Calculated properties

formula; symmetry; system; method; remark; result
Al₃Ga₂In₃As₈; #8; -; r2SCAN meta-GGA; -; "lattice parameter a 7.142 Å; unit-cell parameter b 4.124 Å; cell parameter along the c axis 27.14 Å"
WZrPdSe₆; -; As_Se center (site 4 of 6) in a sheet, substitution level 1/18; DFT-LDA; -; near-Fermi-level density of states (DOS, window half-width ≈ 0.4 eV) 0.286 states/eV per atom
Li₂CsH₆N₃; #63; Ge_N center (5-fold site), substitution level 1/12; DFT (PBEsol); doubtful: two programs disagree under PBEsol; largest single-site spin moment (m_max) 0.307 μ_B
Ag₂AsSe₃; #44; (010) slab, thickness t = 12.0 Å; r2SCAN meta-GGA; -; surface energy σ 0.23 J/m2